Simulation summary

With r2SCAN+D3(BJ)-ATM, we obtain for neutral interstitial palladium in intermetallic BaPt4Pd8 (C2/m) (26-atom cell) an average DOS within approximately ±0.4 eV of the Fermi level of 1.017 states/eV per atom.
Calculations on intermetallic MoNiCuAl (P4mm) with PBEsol yield an average DOS within approximately ±0.4 eV of the Fermi level of 0.551 states/eV per atom.
Calculations on V2MoB6 (P6/mmm) with BLYP yield an average DOS within approximately ±0.4 eV of the Fermi level of 0.434 states/eV per atom.
Calculations on TiNbW4N6 (titanium niobium tungsten nitride) (Pmm2) with vdW-DF-cx yield an average DOS within approximately ±0.4 eV of the Fermi level of 0.406 states/eV per atom.